1. amorphous form of InGaZnO$_{4}$, In atom (bonded to 5 O; 3.89 Å from the defect) at an O vacancy (charge +2; the missing O was bonded to 2 In and 1 Zn; nearest metals In at 1.9 Å, In at 2.3 Å, Zn at 2.4 Å, Ga at 3.4 Å and Ga at 3.5 Å): DFT-r2SCAN (remark: such values missed their lab check, which had only other elements; a learned potential made the glass; includes a lasting rearrangement of the glass) ¹¹⁵In quadrupolar coupling constant C_Q 123 MHz, EFG asymmetry parameter η 0.80